First-principles data

When a surface O atom (bonded to H and 2 Al; level with the adsorbate-free surface's top heavy atom) beside reacted H2S (split into SH (on Al) and H (on O)) on clean amorphous Al2O3 surface (surface concentration Γ = 0.90 nm⁻²) is calculated with r2SCAN on r2SCAN+rVV10 geometries (remark: one small patch, and a learned potential made the glass; other products may be lower), the ground-state QTAIM charge of O is -1.49 e and the QTAIM charge of O in the presence of the core hole, including the hole's charge is -0.89 e.
When C on O's site next to Ge on Zr's site in monoclinic ZrO2 [P21/c] (charge -2, on the O site with 4 Zr at 2.15 to 2.27 Å) is calculated with DFT (r2SCAN), the 2-atom average of the O net atomic charge (Bader) at 3.1 Å from the defect center is -1.31 e, the QTAIM charge of a single O atom 3.3 Å away from the defect centre is -1.31 e, the q_Bader(O) for one atom 3.5 Å from the defect center (lower of 2 distinct values at this distance) is -1.37 e, the net Bader charge of one oxygen atom located 3.5 Å from the center of the defect, for the higher-valued of 2 kinds of site there is -1.31 e, the QTAIM charge of a single O atom 3.7 Å away from the defect centre is -1.37 e and the 2-atom average of the Zr net atomic charge (Bader) at 3.9 Å from the defect center is 2.67 e.